Compound; System; Theory; Remark; Transition level above valence band of 4H-SiC (+2/+1) [eV]; Transition level below conduction band of 4H-SiC (+2/+1) [eV]; Transition level above valence band of amorphous SiO2 (+2/+1) [eV]; Transition level below conduction band of amorphous SiO2 (+2/+1) [eV]
C in place of Si close to the boundary between the SiO2 film and the 4H-SiC(1-100) substrate; 1.3 Å into 4H-SiC from interface 2, site bonded to 3 C + 1 O; HSE; "one site in one model; one charge is only metastable; includes a wider rearrangement of the stack; its rebonding leaves an atom further out short of a bond; this method missed its lab check"; -1.03; 4.17; 1.46; 6.01